First-principles data

| formula | space group | theory | result |
|---|---|---|---|
| CuBS2 | P21 | DFT-r2SCAN | rms displacement at 298 K (S, a) 0.106 Å; rms displacement at 298 K (S, b) 0.093 Å; rms displacement at 298 K (S, c) 0.082 Å |
| CaSn5Te6 | C2/m | r2SCAN+rVV10 | rms displacement at 298 K (Ca, a) 0.123 Å; rms displacement at 298 K (Ca, b) 0.120 Å; rms displacement at 298 K (Ca, c) 0.124 Å; rms displacement at 298 K (Sn, a) 0.149 Å; rms displacement at 298 K (Sn, b) 0.144 Å; rms displacement at 298 K (Sn, c) 0.152 Å |